1. K2Ca2BiAs (P4mm): GGA-PBEsol shear modulus (Hill average) 10.14 GPa, Young's modulus (Hill average) 26.04 GPa, elastic constant C11 41.37 GPa, elastic constant C12 3.77 GPa, elastic constant C13 14.47 GPa
2. YZrZn2 (P4/mmm): SevenNet-0 (machine-learned potential) shear modulus (Hill average) 16.28 GPa, Young's modulus (Hill average) 45.66 GPa, elastic constant C11 98.91 GPa, elastic constant C12 72.19 GPa, elastic constant C13 71.76 GPa, elastic constant C33 80.63 GPa
3. Cu2Ga4As2SeS3 (C2): PET-MAD-S 1.6 (machine-learned potential) shear modulus (Hill average) 34.90 GPa, Young's modulus (Hill average) 89.61 GPa, highest zone-centre vibration of the computed cell 322.6 cm⁻¹, energy of mixing from CuGa2AsSe2 and CuGa2AsS2 in the I-4m2 structure 0.647 meV/atom, Poisson's ratio (Hill average) 0.284, longitudinal speed of sound in a polycrystal 4.854 km/s
4. Cs2AlCl5 (P4/mmm): PBEsol+D3(BJ) shear modulus (Hill average) 12.26 GPa, Young's modulus (Hill average) 30.22 GPa, elastic constant C11 34.21 GPa, elastic constant C12 2.24 GPa, elastic constant C13 12.63 GPa